First-principles data

- Zr3Co2Sn3 (P-62m, hexagonal): revTPSS density of states within about 0.2 eV of the Fermi energy 0.711 states/eV per atom
- AgCuSeO4 (I-4, tetragonal), lattice fixed to that of AgCuSO4: rVV10 density of states within about 0.2 eV of the Fermi energy 0.256 states/eV per atom
- PbZn4Se5 (I4/mmm, tetragonal): DFT (r2SCAN) density of states within about 0.2 eV of the Fermi energy 0.127 states/eV per atom
- HfRuSi (P-62m, hexagonal): DFT-LDA density of states within about 0.2 eV of the Fermi energy 0.431 states/eV per atom
- Ni3Pt4Cu (P4/mmm, tetragonal), at 5 GPa: DFT (PBEsol) density of states within about 0.2 eV of the Fermi energy 1.343 states/eV per atom, spin polarization near E_F -38.59 %, maximum spin magnetic moment on a single atom 0.700 μ_B
- Au4Ag4Ge (I4/mmm): DFT (r2SCAN) density of states within about 0.2 eV of the Fermi energy 0.282 states/eV per atom
- B2 RhAl (Pm-3m), +1.5% biaxial strain in the (001) plane, other dimensions held: hybrid DFT (HSE06) density of states within about 0.2 eV of the Fermi energy 0.182 states/eV per atom, average band velocity magnitude at E_F 8.023 10⁵ m/s
- Y2W (I4/mmm, tetragonal), at 2 GPa: hybrid DFT (HSE06) density of states within about 0.2 eV of the Fermi energy 1.242 states/eV per atom, average band velocity magnitude at E_F 3.744 10⁵ m/s
- SrCaPd2Sn4Si2 (C2, monoclinic): optB88-vdW density of states within about 0.2 eV of the Fermi energy 0.368 states/eV per atom
- FeCo2Ni5 (Cmmm, orthorhombic): DFT (PBEsol) density of states within about 0.2 eV of the Fermi energy 1.224 states/eV per atom, spin polarization near E_F -73.06 %, maximum spin magnetic moment on a single atom 2.631 μ_B
- LaRh2P (Cmmm, orthorhombic): DFT (PBEsol) density of states within about 0.2 eV of the Fermi energy 0.493 states/eV per atom
- Pb2ZnTcO6 (I4/m): DFT (r2SCAN) (remark: doubtful: a missing or small moment may come from starting with too little spin, or none) density of states within about 0.2 eV of the Fermi energy 0.454 states/eV per atom